formula & space group & theory & λ_dip (reflectance) [nm] & reflectivity at the dip wavelength [%] \\
\hline
PtGeBi & P213 & DFT (r2SCAN) & 550 & 60 \\